First-principles data

Within RPBE//rev-vdW-DF2, the decomposition of surface-bound CH3CHOH to surface-bound CH2CHOH and hydrogen adatom on Pt(111) (remark: not checked against measurements) is found to have a reaction energy (each species adsorbed separately) of 0.04 eV. Within LAK on r²SCAN geometries, the O atom (of those within 4 Å) whose 1s level changes most at an O vacancy holding one H (charge -1; with two electrons trapped on metals) in amorphous In-Ga-Zn-O (In:Ga:Zn = 2:3:1) (remark: such values missed their lab check; a learned potential made the glass; some sites may ionize in a larger cell; some sites aren't minima in HSE06; some sites include a lasting rearrangement of the glass; most sites are probably less stable than at charge +1) is found to have a size of the quadrupole coupling C_Q of ¹⁷O (mean over 30 sites) of 3.79 MHz, a size of the quadrupole coupling C_Q of ¹⁷O (lowest of 30 sites) of 2.11 MHz, a size of the quadrupole coupling C_Q of ¹⁷O (highest of 30 sites) of 6.62 MHz, a scatter (1σ) of the size of the quadrupole coupling C_Q of ¹⁷O (over 30 sites) of 1.24 MHz, a size of the quadrupole coupling C_Q of ¹⁷O (mean over the 4 sites where it's bonded to 2 In and 1 Ga) of 4.77 MHz and a size of the quadrupole coupling C_Q of ¹⁷O (mean over the 3 sites where it's bonded to 2 In and 2 Ga) of 2.70 MHz.